HSE06 run on Ag3AsS4 [I-42m] finished: formation energy = -0.17 eV/atom
N12 run on B3 BeSe (remark: doubtful: it includes the strain energy of another functional's geometry) finished: formation energy = -0.68 eV/atom
PBEsol run on BaSr3Mg2P4 [Cm] finished: formation energy = -1.04 eV/atom
r2SCAN run on VRe [Pm-3m] finished: formation energy = -0.44 eV/atom
LDA run on Cd5MgS4Te2 [P3m1] (remark: doubtful: it includes the strain energy of another functional's geometry) finished: formation energy = -0.65 eV/atom
r2SCAN run on Mg6TiO8 [Fm-3m] finished: formation energy = -3.03 eV/atom
PBEsol run on CdSnPAs [I212121] finished: formation energy = -0.08 eV/atom
LDA run on PbO2 [Pnma] (remark: doubtful: it includes the strain energy of another functional's geometry) finished: formation energy = -1.09 eV/atom [experimental value: PbO2 (tetragonal, P42/mnm): formation enthalpy = -277.4 kJ/mol (298 K)]
r2SCAN run on Nb3WO6 [R3] finished: formation energy = -2.17 eV/atom
optB86b-vdW run on Mg2CdZn2S5 [I-4m2] finished: formation energy = -1.12 eV/atom
HSE06 run on Y3Pt2NiGa3 [P-62m] (remark: doubtful: it includes the strain energy of another functional's geometry) finished: formation energy = -1.06 eV/atom
LDA run on MgCd3S2Se2 [Pm] finished: formation energy = -0.76 eV/atom
AM05 run on Mg5ZnS2Se2Te2 [P1] (remark: doubtful: it includes the strain energy of another functional's geometry) finished: formation energy = -0.99 eV/atom
r2SCAN run on WTiNb2C4 [Pmm2] finished: formation energy = -0.23 eV/atom
r2SCAN run on MgZnSeS [Pna21] finished: formation energy = -1.23 eV/atom
r2SCAN run on Ni6SnSb [P-6m2] finished: formation energy = -0.11 eV/atom